First-principles data

crystal & symmetry & theory & remark & formation energy from the elements [eV/atom] \\
\hline
GaAl5Sb4As2 & Pm & DFT-PBEsol & doubtful: it includes the strain energy of another functional's geometry & -0.21 \\
1T-Te$_{2}$V & P$\bar{3}$m1, #164 & r2SCAN+rVV10 & doubtful: it includes the strain energy of another functional's geometry & -0.43 \\